LAK gives IrAl2 (P-62m, no. 189) a volume of 14.5 Å^3/atom.